Formula, Space group, Theory, Bulk modulus [GPa]
Bi4Ca10O3, #139, r²SCAN+rVV10, 49